Computed values

DFT-r2SCAN run on monoclinic GeTa2O6 [Cc] finished: vibrational free energy (50 K) = 66 meV/atom, vibrational free energy (100 K) = 64 meV/atom, vibrational free energy (200 K) = 55 meV/atom, vibrational free energy (298 K) = 37 meV/atom, vibrational free energy (600 K) = -51 meV/atom, vibrational free energy (1000 K) = -225 meV/atom
DFT-r2SCAN run on tetragonal GaAg2BO4 [I-4] finished: vibrational free energy (50 K) = 72 meV/atom, vibrational free energy (100 K) = 69 meV/atom, vibrational free energy (200 K) = 56 meV/atom, vibrational free energy (298 K) = 35 meV/atom, vibrational free energy (600 K) = -62 meV/atom, vibrational free energy (1000 K) = -244 meV/atom
r2SCAN+U run on orthorhombic potassium hypochromate [Fmm2] finished: vibrational free energy (50 K) = 53 meV/atom, vibrational free energy (100 K) = 50 meV/atom, vibrational free energy (200 K) = 35 meV/atom, vibrational free energy (298 K) = 11 meV/atom, vibrational free energy (600 K) = -101 meV/atom, vibrational free energy (1000 K) = -307 meV/atom
DFT-r2SCAN run on pyrochlore sodium antimonate finished: vibrational free energy (50 K) = 65 meV/atom, vibrational free energy (100 K) = 64 meV/atom, vibrational free energy (200 K) = 54 meV/atom, vibrational free energy (298 K) = 37 meV/atom, vibrational free energy (600 K) = -53 meV/atom, vibrational free energy (1000 K) = -227 meV/atom
r2SCAN+rVV10 run on tetragonal SnAl2Te [I-42d] finished: vibrational free energy (50 K) = 33 meV/atom, vibrational free energy (100 K) = 28 meV/atom, vibrational free energy (200 K) = 8 meV/atom, vibrational free energy (298 K) = -23 meV/atom, vibrational free energy (600 K) = -160 meV/atom, vibrational free energy (1000 K) = -401 meV/atom
DFT-r2SCAN run on cubic Ga12FeU4 [Im-3m] finished: vibrational free energy (50 K) = 25 meV/atom, vibrational free energy (100 K) = 21 meV/atom, vibrational free energy (200 K) = -1 meV/atom, vibrational free energy (298 K) = -34 meV/atom, vibrational free energy (600 K) = -180 meV/atom, vibrational free energy (1000 K) = -433 meV/atom
DFT-r2SCAN run on orthorhombic CuNd2RbS4 [Cmcm] finished: vibrational free energy (50 K) = 30 meV/atom, vibrational free energy (100 K) = 25 meV/atom, vibrational free energy (200 K) = 4 meV/atom, vibrational free energy (298 K) = -28 meV/atom, vibrational free energy (600 K) = -168 meV/atom, vibrational free energy (1000 K) = -413 meV/atom
r2SCAN+rVV10 run on orthorhombic Ag2CsI3 [Pnma] finished: vibrational free energy (50 K) = 9 meV/atom, vibrational free energy (100 K) = -4 meV/atom, vibrational free energy (200 K) = -46 meV/atom, vibrational free energy (298 K) = -100 meV/atom, vibrational free energy (600 K) = -310 meV/atom, vibrational free energy (1000 K) = -649 meV/atom
DFT-r2SCAN run on eitelite Na2MgC2O6 finished: vibrational free energy (50 K) = 98 meV/atom, vibrational free energy (100 K) = 97 meV/atom, vibrational free energy (200 K) = 89 meV/atom, vibrational free energy (298 K) = 74 meV/atom, vibrational free energy (600 K) = -3 meV/atom, vibrational free energy (1000 K) = -154 meV/atom
r2SCAN+rVV10 run on monoclinic osmium trioxide difluoride [P2_1/c] finished: vibrational free energy (50 K) = 73 meV/atom, vibrational free energy (100 K) = 71 meV/atom, vibrational free energy (200 K) = 59 meV/atom, vibrational free energy (298 K) = 40 meV/atom, vibrational free energy (600 K) = -53 meV/atom, vibrational free energy (1000 K) = -230 meV/atom
DFT-r2SCAN run on InSe2O5F [C2221] finished: vibrational free energy (50 K) = 63 meV/atom, vibrational free energy (100 K) = 60 meV/atom, vibrational free energy (200 K) = 48 meV/atom, vibrational free energy (298 K) = 28 meV/atom, vibrational free energy (600 K) = -71 meV/atom, vibrational free energy (1000 K) = -257 meV/atom
DFT-r2SCAN run on monoclinic Y2O4 [C2/m] finished: vibrational free energy (50 K) = 64 meV/atom, vibrational free energy (100 K) = 63 meV/atom, vibrational free energy (200 K) = 55 meV/atom, vibrational free energy (298 K) = 39 meV/atom, vibrational free energy (600 K) = -46 meV/atom, vibrational free energy (1000 K) = -215 meV/atom
DFT-r2SCAN run on tetragonal TaTi4C5 [I4/m] finished: vibrational free energy (50 K) = 81 meV/atom, vibrational free energy (100 K) = 80 meV/atom, vibrational free energy (200 K) = 75 meV/atom, vibrational free energy (298 K) = 64 meV/atom, vibrational free energy (600 K) = -4 meV/atom, vibrational free energy (1000 K) = -147 meV/atom
DFT-r2SCAN run on Gd3Al5O12 [Ia-3d] finished: vibrational free energy (50 K) = 78 meV/atom, vibrational free energy (100 K) = 77 meV/atom, vibrational free energy (200 K) = 71 meV/atom, vibrational free energy (298 K) = 58 meV/atom, vibrational free energy (600 K) = -14 meV/atom, vibrational free energy (1000 K) = -164 meV/atom
DFT-r2SCAN run on Ti3NbN4 [Pm-3m] finished: vibrational free energy (50 K) = 67 meV/atom, vibrational free energy (100 K) = 66 meV/atom, vibrational free energy (200 K) = 59 meV/atom, vibrational free energy (298 K) = 44 meV/atom, vibrational free energy (600 K) = -37 meV/atom, vibrational free energy (1000 K) = -201 meV/atom
DFT-r2SCAN run on Ag2SeO3 [P21/c] finished: vibrational free energy (50 K) = 46 meV/atom, vibrational free energy (100 K) = 40 meV/atom, vibrational free energy (200 K) = 19 meV/atom, vibrational free energy (298 K) = -11 meV/atom, vibrational free energy (600 K) = -144 meV/atom, vibrational free energy (1000 K) = -377 meV/atom
r2SCAN+rVV10 run on monoclinic CrPSe4 [C2/m] finished: vibrational free energy (50 K) = 36 meV/atom, vibrational free energy (100 K) = 32 meV/atom, vibrational free energy (200 K) = 13 meV/atom, vibrational free energy (298 K) = -16 meV/atom, vibrational free energy (600 K) = -147 meV/atom, vibrational free energy (1000 K) = -379 meV/atom
DFT-r2SCAN run on hexagonal PdSrAs [P6_3/mmc] finished: vibrational free energy (50 K) = 21 meV/atom, vibrational free energy (100 K) = 15 meV/atom, vibrational free energy (200 K) = -11 meV/atom, vibrational free energy (298 K) = -49 meV/atom, vibrational free energy (600 K) = -209 meV/atom, vibrational free energy (1000 K) = -482 meV/atom
DFT-r2SCAN run on LaCrSe3 [Pnma] finished: vibrational free energy (50 K) = 27 meV/atom, vibrational free energy (100 K) = 23 meV/atom, vibrational free energy (200 K) = 2 meV/atom, vibrational free energy (298 K) = -30 meV/atom, vibrational free energy (600 K) = -171 meV/atom, vibrational free energy (1000 K) = -418 meV/atom
DFT-r2SCAN run on AuSbO3 [C2/m] finished: vibrational free energy (50 K) = 65 meV/atom, vibrational free energy (100 K) = 62 meV/atom, vibrational free energy (200 K) = 49 meV/atom, vibrational free energy (298 K) = 29 meV/atom, vibrational free energy (600 K) = -68 meV/atom, vibrational free energy (1000 K) = -253 meV/atom
r2SCAN+U run on ZnGaVO4 [C2/m] finished: vibrational free energy (50 K) = 68 meV/atom, vibrational free energy (100 K) = 67 meV/atom, vibrational free energy (200 K) = 60 meV/atom, vibrational free energy (298 K) = 46 meV/atom, vibrational free energy (600 K) = -34 meV/atom, vibrational free energy (1000 K) = -195 meV/atom
r2SCAN+rVV10 run on rhombohedral MgBi2Se4 [R-3m] finished: vibrational free energy (50 K) = 21 meV/atom, vibrational free energy (100 K) = 15 meV/atom, vibrational free energy (200 K) = -12 meV/atom, vibrational free energy (298 K) = -50 meV/atom, vibrational free energy (600 K) = -211 meV/atom, vibrational free energy (1000 K) = -484 meV/atom
DFT-r2SCAN run on Li3Zn2SbO6 [C2/m] finished: vibrational free energy (50 K) = 63 meV/atom, vibrational free energy (100 K) = 61 meV/atom, vibrational free energy (200 K) = 53 meV/atom, vibrational free energy (298 K) = 37 meV/atom, vibrational free energy (600 K) = -49 meV/atom, vibrational free energy (1000 K) = -220 meV/atom
r2SCAN+U run on monoclinic MnZnP2O7 [P2_1/c] finished: vibrational free energy (50 K) = 89 meV/atom, vibrational free energy (100 K) = 88 meV/atom, vibrational free energy (200 K) = 80 meV/atom, vibrational free energy (298 K) = 66 meV/atom, vibrational free energy (600 K) = -10 meV/atom, vibrational free energy (1000 K) = -162 meV/atom
r2SCAN+U run on orthorhombic iron(III) tantalate [Pbcn] finished: vibrational free energy (50 K) = 69 meV/atom, vibrational free energy (100 K) = 68 meV/atom, vibrational free energy (200 K) = 60 meV/atom, vibrational free energy (298 K) = 44 meV/atom, vibrational free energy (600 K) = -38 meV/atom, vibrational free energy (1000 K) = -202 meV/atom
DFT-r2SCAN run on monoclinic ZnNa2O2 [P2_1/c] finished: vibrational free energy (50 K) = 49 meV/atom, vibrational free energy (100 K) = 47 meV/atom, vibrational free energy (200 K) = 35 meV/atom, vibrational free energy (298 K) = 14 meV/atom, vibrational free energy (600 K) = -90 meV/atom, vibrational free energy (1000 K) = -286 meV/atom
DFT-r2SCAN run on tetragonal CdMgSi2P4 [I-4] finished: vibrational free energy (50 K) = 52 meV/atom, vibrational free energy (100 K) = 50 meV/atom, vibrational free energy (200 K) = 38 meV/atom, vibrational free energy (298 K) = 17 meV/atom, vibrational free energy (600 K) = -85 meV/atom, vibrational free energy (1000 K) = -278 meV/atom
DFT-r2SCAN run on monoclinic PdMg2F8 [C2/m] finished: vibrational free energy (50 K) = 60 meV/atom, vibrational free energy (100 K) = 58 meV/atom, vibrational free energy (200 K) = 49 meV/atom, vibrational free energy (298 K) = 32 meV/atom, vibrational free energy (600 K) = -59 meV/atom, vibrational free energy (1000 K) = -235 meV/atom
DFT-r2SCAN run on monoclinic CrCuSrS3 [P2_1/m] finished: vibrational free energy (50 K) = 37 meV/atom, vibrational free energy (100 K) = 34 meV/atom, vibrational free energy (200 K) = 18 meV/atom, vibrational free energy (298 K) = -8 meV/atom, vibrational free energy (600 K) = -130 meV/atom, vibrational free energy (1000 K) = -351 meV/atom
DFT-r2SCAN run on trigonal MgBa2F6 [P-3m1] finished: vibrational free energy (50 K) = 43 meV/atom, vibrational free energy (100 K) = 40 meV/atom, vibrational free energy (200 K) = 25 meV/atom, vibrational free energy (298 K) = 1 meV/atom, vibrational free energy (600 K) = -113 meV/atom, vibrational free energy (1000 K) = -324 meV/atom
DFT-r2SCAN run on rhombohedral SnCaF6 [R-3] finished: vibrational free energy (50 K) = 50 meV/atom, vibrational free energy (100 K) = 46 meV/atom, vibrational free energy (200 K) = 31 meV/atom, vibrational free energy (298 K) = 7 meV/atom, vibrational free energy (600 K) = -105 meV/atom, vibrational free energy (1000 K) = -311 meV/atom
DFT-r2SCAN run on hexagonal thallium(I) arsenate [P6_3] finished: vibrational free energy (50 K) = 46 meV/atom, vibrational free energy (100 K) = 40 meV/atom, vibrational free energy (200 K) = 16 meV/atom, vibrational free energy (298 K) = -17 meV/atom, vibrational free energy (600 K) = -157 meV/atom, vibrational free energy (1000 K) = -400 meV/atom